First-principles data

Crystal & Space group & Method & Energy of formation [eV/atom] \\
\hline
orthorhombic Pb2BiNbO6 & Pmm2 & r2SCAN+rVV10 & -1.8 \\